SnGe2Si2 [Cm], -1% biaxial strain in the (100) plane by DFT-PBEsol → unit cell dimension a 13.45 Å, unit cell dimension b 4.022 Å, c-axis length 9.860 Å, crystal density 4.545 g cm⁻³, nearest-neighbor distance averaged over all atoms 2.422 Å, minimum first-shell distance around Ge 2.406 Å